Computed values

crystal; symmetry; case; method; result
LiMnNiGe; F-43m, cubic; -; r²SCAN; volume 12.3 Å³/atom
Fe2TiI6; C2/m; -; r²SCAN+U+rVV10; energy of formation -0.63 eV/atom
Y3Fe4Ni2Ge3Si3; Imm2; -; r²SCAN; "shear modulus 69 GPa; Young's modulus 174 GPa"
ordered Zr0.5Ti0.5NCl; Pmm2, orthorhombic; -; r²SCAN+rVV10; volume 18.1 Å³/atom
AgSr2O3; Immm, orthorhombic; -; r²SCAN; energy of formation -2.11 eV/atom
NaGeBr3; Cc, monoclinic; -; r²SCAN+rVV10; computed least direct gap 3.20 eV
Ta2OsAl; F-43m, cubic; spin-unpolarized; r²SCAN; "density 15.04 g/cm³; cohesive energy 7.05 eV/atom; states at Fermi level 1.17 per eV per atom"
lithium hexafluoromolybdate(IV); P4_2/mnm, tetragonal; -; PBE; computed band gap 0.00 eV